Simulation summary

Sc in place of one Ti atom 0.6 Å below the Si/Ti-terminated C54-TiSi2(131) surface, axes a < b < c by RPBE on rescaled rev-vdW-DF2 geometries (remark: the same calculation in rev-vdW-DF2 missed its lab check on pure metals) => substitution energy (Sc taken from solid Sc, Ti returned to solid Ti) 0.25 eV, segregation energy (from the like site 4.6 Å deep, negative if this site is favored) -0.50 eV
commensurately grown Si0.5Ge0.5 on the (001) surface of silicon, Ge atom (bonded to 1 Si at 2.40 Å and 2 Ge at 2.46 to 2.51 Å; 3.5 Å from the defect's centre; 3.2 Å into the Si0.5Ge0.5 from the interface) at a Ge vacancy (charge -2; 0.7 Å into the Si0.5Ge0.5 from the interface) in a stack by HSE06 ΔSCF (remark: atoms' shifts narrowly missed their lab check; one small model of the interface) => core-level Ge 2p binding-energy shift (relative to the same atom without the defect) -0.95 eV
unpassivated Ni(111) surface, reaction H2O → OH* + H* (dissociative adsorption), 0.83 nm² simulation cell by transition-state theory on RPBE//r2SCAN+rVV10 (remark: r2SCAN+rVV10 missed its lab check on barriers) => log10 of the rate of crossing the barrier in s⁻¹ (from the gas at 1 Torr, per free site, 100 °C) -8.9, log10 of the rate of crossing the barrier in s⁻¹ (from the gas at 1 Torr, per free site, 200 °C) -6.4, log10 of the rate of crossing the barrier in s⁻¹ (from the gas at 1 Torr, per free site, 300 °C) -4.8, log10 of the rate of crossing the barrier in s⁻¹ (from the gas at 1 Torr, per free site, 400 °C) -3.6
In on Al's site near the interface of amorphous Al2O3 on amorphous In3GaZn2O8, 2.3 Å into the amorphous Al2O3 from interface 1, at a site bonded to 4 O by HSE06 hybrid DFT (remark: one site in one model) => net spin moment (charge state 0) 0.00 μB, length of the In atom's shortest bond, to O (charge state 0) 2.001 Å, intrinsic atomic orbital (IAO) charge of the In atom (charge state 0) 1.31 e